According to HSE06+SOC, electrons in TaRhSn (space group F-43m) has a thermopower S with 1e+18 carriers/cm³ at 300 K of -467 μV K⁻¹, a thermopower S with 1e+19 carriers/cm³ at 300 K of -272 μV K⁻¹, a thermopower S with 1e+20 carriers/cm³ at 300 K of -107 μV K⁻¹ and a thermopower S with 1e+21 carriers/cm³ at 300 K of -35 μV K⁻¹.
According to r2SCAN+SOC, mobile holes (h⁺) in Ag<sub>5</sub>VS<sub>4</sub>F<sub>2</sub> (space group Amm2) (remark: The undoped crystal's own electrons and holes change the coefficient by 10 μV/K or more up to 10¹⁹ per cm³ at 600 K and up to 10²⁰ at 900 K, and the second set's often at heavier doping and lower temperature too. Those values hang on the gap, and on giving electrons and holes the same relaxation time. r2SCAN usually makes a gap too narrow. HSE06 gives these bands a gap of 1.10 eV) has a thermopower S with 1e+18 carriers/cm³ at 300 K of 632 μV K⁻¹, a thermopower S with 1e+19 carriers/cm³ at 300 K of 434 μV K⁻¹, a thermopower S with 1e+20 carriers/cm³ at 300 K of 239 μV K⁻¹ and a thermopower S with 1e+21 carriers/cm³ at 300 K of 72 μV K⁻¹.